According to Stillinger-Weber (force field), monoclinic Cd4S3Se (Pm) has a ΔE relative to the Pmn21 configuration of 1.693 meV/atom.